## Ta3CN2 (Amm2, No. 38), +2.4% [100] uniaxial strain, lateral dimensions fixed
PBEsol results
energy relative to the unstrained cell: 13.46 meV/atom
uniaxial stress, positive in tension: 15.49 GPa

## Ba2ZrSnO6 (P4/mmm), +3% uniaxial strain along [001], other dimensions held
PBEsol results
remark: without LO-TO splitting
top optical phonon: 621 cm-1

## yttrium orthotantalate (P2_1, No. 4), -1% biaxial strain parallel to (001)
PET-OMat-S+D3(BJ) (machine-learned potential) results
energy relative to the unstrained cell: 2.611 meV/atom
mean in-plane stress, positive in tension: -3.575 GPa

## Li8HfO6 (R-3), +2.4% biaxial strain in the (0001) plane
PBEsol results
calculated smallest direct gap: 5.301 eV

## tungsten monocarbide (P6_3/mmc, No. 194)
PBE results
density of states within about 0.2 eV of the Fermi level: 0.289 states/eV per atom

## CsCdClI2 (Pmmm), -1% biaxial strain in the (010) plane
HSE06@PBE results
calculated band gap: 2.5 eV

## AuW (Pm-3m, No. 221)
EAM (force field) results
volume: 17 Å³/atom

## ordered TiS0.5Se1.5 (P-3m1, No. 164), P-3m1 ordering, 12% unlike pairs
r2SCAN+rVV10 results
remark: doubtful: it includes the strain energy of another functional's geometry
energy relative to the P3m1 order: -0.286 meV/atom

## AuCuSn2 (P3m1), -1% uniaxial strain along [0001]
PBEsol results
density of states within about 0.4 eV of the Fermi level: 0.329 states/eV per atom

## ScInO3 (R32, No. 155)
MACE-MPA-0 (machine-learned potential) results
bulk modulus: 160 GPa

## γ-trisilicon tetranitride
HSE06@PBE results
calculated smallest direct gap: 4.790 eV
expt.: band gap 5.05 eV (γ, spinel)

## ordered Ga0.5Al0.5P (Cm, No. 8), -0.8% biaxial strain parallel to (001)
GFN1-xTB (tight binding) results
volume: 22 Å³/atom

## ordered Ge0.5Sn0.5S0.5Se0.5 (R3m, No. 160), ε_biax = +2% in the (0001) plane, all other strains zero
PBEsol results
calculated band gap: 0.2 eV

## SnZrS3Se (P3m1, No. 156), under uniaxial strain of -0.75% in the [1-100] direction
PBE+D3(BJ) results
lattice constant a: 3.660 Å
lattice constant c: 11.65 Å
density: 4.709 g/cm³
mean distance to the nearest neighbour: 2.583 Å
shortest distance from S to its first shell of neighbours: 2.545 Å
longest distance from S to its first shell of neighbours: 2.586 Å

## klockmannite cupric selenide, +3% biaxial strain parallel to (0001)
PBE+D4 results
density of states within about 0.4 eV of the Fermi level: 0.405 states/eV per atom

## Sr2ZrTiO6 (Pmm2)
PBE results
calculated smallest direct gap: 2.864 eV